indium gallium oxide (amorphous, 2 In per 1 Ga), O atom (neighbours Ga at 1.84 Å (which has 4 O), In at 2.18 Å (6 O), In at 2.20 Å (5 O); 2.19 Å from the defect) at an O vacancy (charge +2; the missing O was bonded to 2 In and 1 Ga; nearest metals In at 2.0 Å, In at 2.1 Å, Ga at 2.4 Å, In at 2.9 Å and Ga at 3.4 Å) by r2SCAN (remark: such values missed their lab check; a learned potential made the glass; includes a lasting rearrangement of the glass) -> ¹⁷O QCC (C_Q) 5.19 MHz, quadrupole asymmetry parameter η 0.15
amorphous 1:1:4 indium-gallium-zinc oxide, O atom (bonded to 1 In, 1 Ga and 1 Zn; to 1 In, 1 Ga and 2 Zn without the defect; 3.85 Å from the defect) at interstitial H (charge +1; as a hydroxyl; nearest metals Zn at 2.4 Å, Ga at 2.4 Å, Zn at 2.6 Å, In at 2.7 Å and Ga at 2.8 Å) by r2SCAN (remark: such values missed their lab check; a learned potential made the glass; includes a lasting rearrangement of the glass) -> ¹⁷O QCC (C_Q) 5.19 MHz, quadrupole asymmetry parameter η 0.59